Task: estimate the HSE result for CaLaCoO₄ (I4mm, no. 107).
Answer: calculated E_g^dir 3.09 eV and calculated band gap with SOC 2.75 eV